r²SCAN gives BNi16Si31 (space group I-43m) an enthalpy of formation of -0.32 eV/atom. r²SCAN predicts that the (114) surface of Ga3Zr (space group I4/mmm) has a surface energy σ of 1.01 J/m2. r²SCAN predicts that barium lead oxide (space group R-3c) has a net spin moment of 0.00 Bohr magnetons per atom. r²SCAN gives a hydrogen interstitial (H_i) in CoGe3Mn4 (space group P-31m) a binding energy of a single interstitial H atom of -0.08 eV, a ΔV on adding one H atom of 1.8 Å3, a net cell magnetic moment change ΔM for one added H atom of -0.29 μB and a total moment difference M_tot(host) − M_tot(host + one H atom) of 0.29 μB. r²SCAN gives O5SnTh2 (space group P-3m1) an enthalpy of formation of -3.43 eV/atom. r²SCAN predicts that Ba4O8Sc3 (space group I4/mmm) has a net spin moment of 0.00 Bohr magnetons per atom. G₀W₀@r2SCAN predicts that AgBr3GaH2Si3 (space group P-1) (start: r²SCAN) has a lowest direct r2SCAN+G0W0 bandgap of 3.17 eV and a G₀W₀/r²SCAN gap difference Eg(direct) − Eg(fundamental) of 0.00 eV. r²SCAN gives BaRu4Sc5 (space group P4/nmm) an enthalpy of formation of -0.46 eV/atom. r²SCAN gives the (001) surface of Ru7Ta16 (space group I4/mmm) (remark: on (001), with the saddle 0.57 eV below the gas) a H2 dissociation barrier starting from the gas-phase molecule at the r2SCAN level of 0 eV. r²SCAN gives N8Pr3Ta3 (space group P21/c) a rigidity modulus of 88 GPa and an elastic modulus of 231 GPa. r²SCAN gives MgRuSi (space group P4/nmm) a calculated density of 5.11 g/cm³, an energy relative to competing phases of 13 meV per atom, a cohesive energy (E_coh) of 4.73 eV/atom and a N(EF) of 0.39 per eV per atom. r²SCAN gives Pb4ScNb3O13 (space group R3m) a calculated density of 7.48 g/cm³, an energy relative to competing phases of 7 meV per atom and a cohesive energy (E_coh) of 5.87 eV/atom. r²SCAN gives B3BiS6 (space group P63/m) an average volume per atom of 24.4 Å³/atom. r2SCAN+rVV10 predicts that GdH6LiRb2 (space group Fm-3m) has a calculated density of 3.42 g/cm³ and a cohesive energy (E_coh) of 2.50 eV/atom. r²SCAN gives Co2IrRu2Sc12Sn (space group Immm) a rigidity modulus of 42 GPa and an elastic modulus of 109 GPa. RPBE predicts that Li2PPt3 (space group P4332) has a hydrogen adsorption energy calculated with the RPBE functional of -0.67 eV. the study of a defect (r2SCAN, against HSE06's band edges) gives a sodium interstitial (Na_i) in AlBaLaO6Ti (space group P4mm) an energy of formation of the defect with the Fermi energy at the gap centre, in the growth limit that favours it of 2.56 eV and a sodium interstitial defect formation energy relative to the pure element, with the Fermi level at midgap of 2.37 eV. the study of a defect (r2SCAN+rVV10, against HSE06's band edges) predicts that a hydrogen interstitial (H_i) in 2H-moly disulfide has an energy of formation of the defect with the Fermi energy at the gap centre, in the growth limit that favours it of 2.00 eV. DD-r2SCANH with spin-orbit coupling predicts that rhombohedral AlBiO3 has a bandgap difference (lowest direct − fundamental, DD-r2SCANH) of 0.02 eV. vdW-DF3-opt2 predicts that lithamide (space group P-421m) has a net spin moment of 0.00 Bohr magnetons per atom. r2SCAN+rVV10 predicts that stannic fluoride (space group I4/mmm) has an energy of the self-trapped hole level above the valence band maximum of 3.71 eV and an EST (hole) of 1.52 eV. GGA-PBEsol predicts that B8CdHgNbTlZr4 (space group P3m1) has a net spin moment of 0.00 Bohr magnetons per atom. HSE06+D3 predicts that FGa11HN11 (space group Pmn21) has an average volume per atom of 10.9 Å³/atom. r²SCAN predicts that Bi2NTa2 (space group P-3m1) has an average volume per atom of 21.0 Å³/atom. HSE06+D3 gives ThSnO4 (space group P2/c) a calculated VBM–CBM gap of 4.89 eV. r²SCAN gives the (311) surface of NaCl-type thorium nitride a surface energy σ of 1.54 J/m2. r2SCAN+rVV10, against HSE06's band edges predicts that interstitial H in Mg2BeAsBr3 (space group P-3m1) has a depth of the donor charge transition level from the CBM of 1.63 eV, an energy of the defect's acceptor level (E_VBM = 0) of 0.52 eV, a distance of the deepest charge transition level from the closer band edge of 0.52 eV and a ΔE_form(H_i, q = +1) at the VBM of 1.75 eV. r2SCAN+rVV10 predicts that the (21-30) surface of Bi8Pd7 (space group P-3m1) has a surface energy σ of 0.94 J/m2. r²SCAN gives La4Ti3O12 (space group R-3) an enthalpy of formation of -3.65 eV/atom. a fit to the RPA's screening (on r2SCAN's bands) predicts that CdHgInO14Ta3Tl2 (space group P-1) has a screening wave vector of 1.37 Å⁻¹. r2SCAN+U gives Co2O8Ti3 (space group R-3m) an average volume per atom of 11.3 Å³/atom. HSE gives sperrylite (platinum diarsenide) a calculated Eg (direct) of 1.44 eV and a calculated band gap with SOC of 0.64 eV. When it is measured, the band gap is 0.5 eV.